Computed values

At the r2SCAN level, tetragonal TaCuZn<sub>2</sub> (space group P4mm) shows a cell volume per atom of 14 A^3/atom.